DFT results

PBEsol gives neutral interstitial N in CuMn4GaSe8 (I-4m2) (28-atom cell, from the pure elements) a ΔEf of 2.14 eV.

mBEEF predicts that neutral antisite Zr on the Mg sublattice (14-fold site) in Mg3ZrCu4 (R-3m) (32-atom cell, from the pure elements) (remark: doubtful: it includes the strain energy of another functional's geometry) has a ΔEf of 0.23 eV.

r²SCAN predicts that a neutral Al vacancy in Co2NiCuAl4 (P4/mmm) (32-atom cell, from the pure elements) (remark: doubtful: it includes the strain energy of another functional's geometry) has a ΔEf of 2.67 eV.

SevenNet-l3i5 (machine-learned potential) gives a neutral Cu-on-Ni antisite in NiCu5 (Amm2) (36-atom cell, Ni-rich) a ΔEf of -0.07 eV.

HSE06 gives a neutral Br vacancy (11-fold site) in BaBr2 (P31m) (27-atom cell, Br-rich) (remark: doubtful: it includes the strain energy of another functional's geometry) a ΔEf of 4.13 eV.

r²SCAN predicts that a neutral S vacancy (2-fold site) in In2Ga3P3S3 (Pm) (33-atom cell, from the pure elements) has a ΔEf of 1.36 eV.

MS-B86bl gives neutral antisite Ti on the vanadium sublattice in a sheet of TiV2Se6 (27-atom cell, from the pure elements) (remark: doubtful: it includes the strain energy of another functional's geometry) a ΔEf of -1.25 eV.

r2SCAN+D3(BJ) predicts that neutral antisite Zn on the Mg sublattice (site 4 of 4) in Mg4CdZn3O8 (P3m1) (48-atom cell, from the pure elements) has a ΔEf of 2.49 eV.

HSE06 predicts that neutral antisite In on the Sr sublattice (next to 4 Au and 12 In) in Sr2AuIn7 (P4mm) (30-atom cell, from the pure elements) (remark: doubtful: it includes the strain energy of another functional's geometry) has a ΔEf of 2.39 eV.

r²SCAN predicts that a neutral La vacancy in LaScPd2 (P4/mmm) (32-atom cell, from the pure elements) has a ΔEf of 0.72 eV.

MACE-MPA-0 (machine-learned potential) predicts that neutral antisite Ti on the Ru sublattice in Ba2TiRuO6 (P4/mmm) (40-atom cell, from the pure elements) has a ΔEf of -6.94 eV.

HSE06 gives a neutral Cu-on-Ag antisite (next to 8 Ag and 4 Cu) in Ag7Cu (I4/mmm) (32-atom cell, Ag-rich) (remark: doubtful: it includes the strain energy of another functional's geometry) a ΔEf of -0.18 eV.

PBEsol predicts that a neutral O vacancy (site 1 of 4) in LaTi2AlO6 (Pmc21) (40-atom cell, from the pure elements) has a ΔEf of 5.42 eV.

HSE06 predicts that a neutral As vacancy in Cs2AsTe3 (P21/c) (24-atom cell, from the pure elements) (remark: doubtful: it includes the strain energy of another functional's geometry) has a ΔEf of 0.73 eV.

r2SCAN+D3(BJ)-ATM+SOC gives neutral interstitial Mo in WTiMo2S8 (Pmm2) (24-atom cell, from the pure elements) (remark: doubtful: it includes the strain energy of another functional's geometry) a ΔEf of 0.03 eV.

r2SCAN+D3(BJ) gives a neutral S interstitial in GaAlSeS (P3m1) (36-atom cell, from the pure elements) a ΔEf of 1.51 eV.

r²SCAN gives a neutral Li interstitial in BaLaNO (R3m) (28-atom cell, from the pure elements) a ΔEf of 1.06 eV.

PBEsol predicts that a neutral Zn vacancy (11-fold site) in Au6Zn8Sn (R-3) (30-atom cell, from the pure elements) has a ΔEf of 0.92 eV.

MS-B86bl predicts that a neutral Ti vacancy in Ti3Nb3Ge2Si (P31m) (27-atom cell, from the pure elements) (remark: doubtful: it includes the strain energy of another functional's geometry) has a ΔEf of 1.74 eV.

MACE-MPA-0 (machine-learned potential) predicts that neutral antisite Yb on the Pd sublattice (site 1 of 3) in Yb3Pd4 (R-3) (28-atom cell, Pd-rich) has a ΔEf of 3.24 eV.

r2SCAN+D3(BJ)-ATM gives a neutral Sc vacancy in ScAl4N5 (I-4m2) (50-atom cell, from the pure elements) (remark: doubtful: it includes the strain energy of another functional's geometry) a ΔEf of 8.87 eV.

PET-OMat-S (machine-learned potential) predicts that a neutral W vacancy (next to 4 Mo and 4 W) in W3Mo (Fm-3m) (32-atom cell, Mo-rich) has a ΔEf of 3.18 eV.

HSE06 gives neutral antisite Al on the Y sublattice (next to 2 Al and 5 Ga) in Y4Ga3Al (Pmm2) (32-atom cell, from the pure elements) (remark: doubtful: it includes the strain energy of another functional's geometry) a ΔEf of 1.91 eV.

r²SCAN predicts that a neutral Ca vacancy (next to 6 Sn) in CaGaSn (P63/mmc) (36-atom cell, from the pure elements) has a ΔEf of 2.31 eV.

MACE-MPA-0 (machine-learned potential) gives neutral antisite Cu on the Rh sublattice in RhAuCu4 (F-43m) (24-atom cell, from the pure elements) a ΔEf of -0.14 eV.

r²SCAN gives a neutral Si vacancy (site 2 of 2) in Sn5Ge5Si2 (Cm) (36-atom cell, from the pure elements) (remark: doubtful: a label or description may not fit the structure that was computed) a ΔEf of 1.06 eV.

r²SCAN predicts that a neutral Si vacancy (4-fold site) in HfTiNi2Si2 (R3m) (24-atom cell, from the pure elements) has a ΔEf of 4.68 eV.

TPSS gives a neutral Ga-on-Te antisite in MgGaAlSe3Te (P1) (35-atom cell, from the pure elements) (remark: doubtful: it includes the strain energy of another functional's geometry) a ΔEf of 2.50 eV.

MACE-MPA-0 (machine-learned potential) predicts that a neutral Pt vacancy (site 2 of 3) in Ca2MgPt4Ge3 (C222) (30-atom cell, from the pure elements) (remark: doubtful) has a ΔEf of 1.29 eV.

HSE06 predicts that a neutral Ag vacancy in Ag2Cu3 (P42/m) (30-atom cell, Ag-rich) (remark: doubtful: it includes the strain energy of another functional's geometry) has a ΔEf of 0.77 eV.

MACE-MPA-0 (machine-learned potential) predicts that a neutral As vacancy (site 1 of 2) in Y8SiAs4S3 (R-3m) (32-atom cell, from the pure elements) has a ΔEf of 3.48 eV.

LDA predicts that a neutral Pb vacancy (site 1 of 2) in LiAlPb2O6 (R3) (40-atom cell, from the pure elements) (remark: doubtful: it includes the strain energy of another functional's geometry) has a ΔEf of 8.93 eV.